Simulation summary

Compound  Symmetry  System  Theory  Result
TiMoS4 (titanium molybdenum sulfide)  P-6m2, No. 187  biaxial ε_∥ = +1%, (0001) plane  LDA  density of states within about 0.2 eV of the Fermi level 0.321 states/eV per atom
Nb2Ti3Si4 (niobium titanium silicide)  P2_1/c, No. 14  -  r²SCAN  energy of formation -0.82 eV per atom
MgCdBe2Se4 (magnesium cadmium beryllium selenide)  P3m1, No. 156  -  r2SCAN+D3(BJ)  energy of formation -0.90 eV per atom
C6H14AuN4O12  P-1, No. 2  -  r2SCAN+D3(BJ)  density 2.629 g/cm³; mean distance to the nearest neighbour 1.118 Å; lattice constant a 5.211 Å; lattice constant b 6.710 Å; lattice constant c 10.40 Å; mean distance from the Au site to its 4 nearest neighbours 2.169 Å
2H-VS2  P63/mmc  -  r2SCAN+D3(BJ)  volume 17.4 Å³ per atom
ZrTa5C3Ge3  P3m1  -  MACE-MPA-0 (machine-learned potential)  lowest optical phonon at the zone centre (negative if imaginary) -37.04 cm⁻¹
Co3Pd intermetallic  P6_3/mmc, No. 194  (0001)-layered antiferromagnetic order  r²SCAN  net moment 0.00 μB per atom
CaGeTe2  Fd-3m, No. 227  -  PET-OMAD-S (machine-learned potential)  transverse speed of sound in a polycrystal 2.292 km/s; elastic Debye temperature 246.4 K